First-principles data

Pd$_{14}$SbY (#123) by r2SCAN -> smallest palladium–palladium separation d$_{min}$ 2.77 Å, minimum Pd–Sb interatomic distance 2.82 Å, minimum Y–Pd interatomic distance 2.83 Å